Simulation summary

We ran LDA on TiVNbHfSi₈ (space group Amm2, #38) (2 + 2 superlattice) and found that its density of states N(E) averaged over approximately E_F ± 0.4 eV is 0.462 states/eV per atom.
When MoWP₂SbAs (space group Cm, #8) (1 + 1 superlattice) is calculated with rSCAN, the density of states N(E) averaged over approximately E_F ± 0.4 eV is 0.393 states/eV per atom.
We ran rSCAN on RhCu (space group P-3m1, #164) (3 + 3 superlattice) and found that its density of states N(E) averaged over approximately E_F ± 0.4 eV is 0.855 states/eV per atom.
When SrCaScReO6 (space group R-3m) (2 + 2 superlattice) is calculated with PBEsol, the density of states N(E) averaged over approximately E_F ± 0.4 eV is 0.395 states/eV per atom.
We ran LDA on SnCoAg₂ (space group Pm, #6) and found that its density of states N(E) averaged over approximately E_F ± 0.4 eV is 0.809 states/eV per atom, its spin polarization around the Fermi energy is -52.68 % and its maximum site-projected spin moment is 1.253 μB.
We ran PBE on V3Mn3SnPb (space group P-6m2) (1 + 1 superlattice) and found that its density of states N(E) averaged over approximately E_F ± 0.4 eV is 0.848 states/eV per atom, its spin polarization around the Fermi energy is 20.49 % and its maximum site-projected spin moment is 1.290 μB.
When Ni2SeTe (space group P-6m2) is calculated with PBEsol, the density of states N(E) averaged over approximately E_F ± 0.4 eV is 0.700 states/eV per atom.
When WTaC₂ (space group P3m1, #156) is calculated with PBE, the density of states N(E) averaged over approximately E_F ± 0.4 eV is 0.597 states/eV per atom.
When Hf₂CN (space group P4/mmm, #123) (1 + 1 superlattice) is calculated with PBEsol, the density of states N(E) averaged over approximately E_F ± 0.4 eV is 0.221 states/eV per atom.
We ran SCAN on Bi4O4TeS (space group P4/mmm) (1 + 1 superlattice) and found that its density of states N(E) averaged over approximately E_F ± 0.4 eV is 0.042 states/eV per atom.
We ran PBEsol on AlVScAs (space group Pm, #6) and found that its density of states N(E) averaged over approximately E_F ± 0.4 eV is 0.617 states/eV per atom.
We ran PBEsol on PdNiAuGe (space group P3m1, #156) (remark: doubtful) and found that its density of states N(E) averaged over approximately E_F ± 0.4 eV is 0.669 states/eV per atom.
When TiHfC₂ (space group P-6m2, #187) is calculated with PW91, the density of states N(E) averaged over approximately E_F ± 0.4 eV is 0.147 states/eV per atom.
We ran r2SCAN on PtIrW₂Mo₂Nb₂ (space group P1, #1) (2 + 2 superlattice) and found that its density of states N(E) averaged over approximately E_F ± 0.4 eV is 0.965 states/eV per atom.
When MoCrN₂ (space group P3m1, #156) (4 + 4 superlattice) is calculated with vdW-DF, the density of states N(E) averaged over approximately E_F ± 0.4 eV is 0.533 states/eV per atom.
We ran TPSS on ZnCd₂N₂ (space group I4/mmm, #139) and found that its density of states N(E) averaged over approximately E_F ± 0.4 eV is 0.094 states/eV per atom.
When Mn2S2TeSe (space group Pm) (1 + 1 superlattice) is calculated with LDA, the density of states N(E) averaged over approximately E_F ± 0.4 eV is 0.577 states/eV per atom, the spin polarization around the Fermi energy is -24.73 % and the maximum site-projected spin moment is 2.571 μB.
When TiN (space group P6₃/mmc, #194) is calculated with LDA, the density of states N(E) averaged over approximately E_F ± 0.4 eV is 0.386 states/eV per atom.
We ran PBEsol on MoCr (space group Cmme, #67) (2 + 2 superlattice) and found that its density of states N(E) averaged over approximately E_F ± 0.4 eV is 0.820 states/eV per atom, its directionally averaged bare plasma frequency is 7.257 eV and its orientation-averaged ρλ product is 6.042 10⁻¹⁶ Ω m².
When InNiCuSb (space group Pm, #6) (1 + 1 superlattice) is calculated with PBEsol, the density of states N(E) averaged over approximately E_F ± 0.4 eV is 0.448 states/eV per atom.
When Cu₃NiIr₂Co₂ (space group P2, #3) (1 + 1 superlattice) is calculated with LDA, the density of states N(E) averaged over approximately E_F ± 0.4 eV is 1.203 states/eV per atom, the spin polarization around the Fermi energy is -37.42 % and the maximum site-projected spin moment is 1.573 μB.
When Zr₂TiHfN₄ (space group P-6m2, #187) (3 + 3 superlattice) is calculated with PBE, the density of states N(E) averaged over approximately E_F ± 0.4 eV is 0.287 states/eV per atom.
When Mg2SeSO2 (space group R3m) (2 + 2 superlattice) is calculated with PBEsol, the density of states N(E) averaged over approximately E_F ± 0.4 eV is 0.294 states/eV per atom.
We ran PBEsol on NbZrHfN₃ (space group P3m1, #156) and found that its density of states N(E) averaged over approximately E_F ± 0.4 eV is 0.353 states/eV per atom.
Experiment gives Fe0.5Ni0.5 (alloy, Fm-3m) an ordered moment of 2.6 μB (for Fe, neutron diffraction and magnetometry). We ran r2SCAN on FeNi (space group P-6m2, #187) and found that its density of states N(E) averaged over approximately E_F ± 0.4 eV is 0.777 states/eV per atom, its spin polarization around the Fermi energy is -65.81 % and its maximum site-projected spin moment is 2.774 μB.
We ran rSCAN on Ni₂Pt₃CoFe₂ (space group Pmm2, #25) and found that its density of states N(E) averaged over approximately E_F ± 0.4 eV is 0.513 states/eV per atom, its spin polarization around the Fermi energy is -45.58 % and its maximum site-projected spin moment is 3.349 μB.
When HfZrNbNiSi4 (space group Pm) (1 + 1 superlattice) is calculated with PBEsol, the density of states N(E) averaged over approximately E_F ± 0.4 eV is 0.457 states/eV per atom.
When ZrSeTe (space group C2/m) is calculated with PBE+D3(BJ), the density of states N(E) averaged over approximately E_F ± 0.4 eV is 0.246 states/eV per atom.
We ran SCAN on Al₄NiRhCu₂ (space group Pmm2, #25) and found that its density of states N(E) averaged over approximately E_F ± 0.4 eV is 0.304 states/eV per atom.
We ran PBEsol on NbTaN₂ (space group P-6m2, #187) and found that its density of states N(E) averaged over approximately E_F ± 0.4 eV is 0.097 states/eV per atom.
When CoIr (space group P-6m2) (1 + 1 superlattice) is calculated with WC (remark: not the ground state), the density of states N(E) averaged over approximately E_F ± 0.4 eV is 1.322 states/eV per atom, the spin polarization around the Fermi energy is 6.39 % and the maximum site-projected spin moment is 1.474 μB.
We ran PBE on ScN (space group Fm-3m, #225) and found that its density of states N(E) averaged over approximately E_F ± 0.4 eV is 0.038 states/eV per atom.